Simulation summary

(1 0 0) ZrRu₂Si₂ surface [I4/mmm], 8.1-Å-thick slab / r2SCAN / work function 4.8 eV
(10-10) Mg₃Y₄Bi surface [R-3m], 7.7-Å-thick slab / HSE06 / work function 3.2 eV
LaY4Au5 [P4/mmm], (110) surface, 5.0 Å film / PBEsol / work function 3.2 eV
(10-10) Mg₃Pt₂PdGa₃ surface [P-62m], 18.1-Å-thick slab / PBEsol / work function 4.0 eV
(11-20) TaTi₂SiC₄ surface [P3m1], 6.5-Å-thick slab / PBEsol / work function 3.7 eV
(1 1 0) LaY₄Ag surface [P4/mmm], 10.1-Å-thick slab / r2SCAN / work function 2.8 eV
W₂C, (11-20) slab, approx. thickness 10 Å, Mo instead of the outermost W / PBEsol / work function 3.6 eV
Zr3Cu4Al2 [C2/m], (110) surface, 7.6 Å film / LDA / work function 4.4 eV
Sr2Sb2Te, (101) film, about 12 Å thick (on the ordered crystal's own axes), with As for the outermost Sb / PBEsol / work function 2.6 eV
(1 0 0) Fe₂CoNi₃ surface [Cmmm], 6.9-Å-thick slab / HSE06 / work function 4.4 eV
(11-20) CaYRh₄Sn₂ surface [P-6m2], 11.1-Å-thick slab / HSE12 / work function 3.9 eV
(1 1 0) Zr₂TiNb₂N₅ surface [I4mm], 6.6-Å-thick slab / HSE06 (remark: doubtful: the cell's symmetry or starting geometry may have kept it from a lower structure) / work function 2.4 eV
(11-20) WAlN₂ surface [P3m1], 7.5-Å-thick slab / r²SCAN+D3(BJ) / work function 3.7 eV
(0 1 0) La₂YRhPd₂Sn₃ surface [Amm2], 6.5-Å-thick slab / r²SCAN+SOC / work function 2.6 eV
SbP [P-1], 2D sheet, thickness 1 layer / HISS+SOC (remark: doubtful) / work function 4.6 eV
CaIrIn2 [Cmcm], (010) surface, 10.4 Å film / vdW-DF-C09 / work function 2.3 eV
Fe4Pd4Ni [I4/mmm], (001) surface, 5.4 Å film / r²SCAN+rVV10 / work function 4.5 eV
MgPd2As, (001) film, about 8 Å thick (on the ordered crystal's own axes), with In for the outermost Mg / HSE12s / work function 4.7 eV
(0 1 0) Fe₄Co₄PtNi surface [Amm2], 3.6-Å-thick slab / HSE06 / work function 4.4 eV
La3Pt4Ge2 [C2/m], (010) surface, 6.5 Å film / r2SCAN / work function 3.6 eV
(11-20) Ni₂AgIn₂ surface [P3m1], 6.4-Å-thick slab / HSEsol / work function 4.5 eV
YRh2As2 [P4/nmm], (100) surface, 6.2 Å film / PBEsol / work function 4.2 eV
(1 1 0) Ir₄PtAl₅ surface [P4/mmm], 8.3-Å-thick slab / HSE06 / work function 5.1 eV
(0 1 0) RaN₂ surface [C2/c], 6.7-Å-thick slab / r2SCAN / work function 1.6 eV